First-principles data

Q: What does DFT (r2SCAN) give for Sr2IO6 (#128)?
A: The (ρλ)_max (worst transport axis) is 295 ×10⁻¹⁶ Ω m² and the transport spin polarization Pt is -99 %.

Task: estimate the r²SCAN+rVV10 shifted to the HSE06 gap result for C9H25NOPbSi2 (#2).
Answer: refractive index n (λ → ∞) 1.64, ε_inf 2.68, n at 589 nm 1.66, double refraction at long wavelengths 0.046, double refraction for 589 nm light 0.052 and Abbe number Vd 36

Task: estimate the hybrid DFT (HSE06) result for SmDy3S6 (#11) (remark: 4f levels left out).
Answer: calculated direct gap Eg^dir 1.84 eV

Task: estimate the GW (G0W0 from r²SCAN) result for SrNH (#62).
Answer: calculated band gap Eg 3.87 eV

Task: estimate the DFT (r2SCAN) result for MoRh4Pt3 (#139).
Answer: DOS at EF with SOC 0.91 per eV per atom

Task: estimate the DFT (r2SCAN) result for Y2AuS (#63).
Answer: EFG Vzz (S) -1.92 ×10²¹ V/m², electric field gradient asymmetry η at the sulfur nucleus 0.58, unsigned quadrupole coupling constant (QCC) of S 3.22 MHz and highest S NQR frequency 1.70 MHz

Q: What does DFT (r2SCAN) give for Ta2VRh5 (#55)?
A: The volume per atom is 14.6 Å³ per atom.

Task: estimate the DFT (r2SCAN) result for Cu12Sb4S13 tetrahedrite.
Answer: Cu 3d PDOS at EF (states/eV/Cu atom) 0.71, Sb 5s PDOS at EF (states/eV/Sb atom) 0.019, Sb 5p PDOS at EF (states/eV/Sb atom) 0.14 and S 3p PDOS at EF (states/eV/S atom) 0.57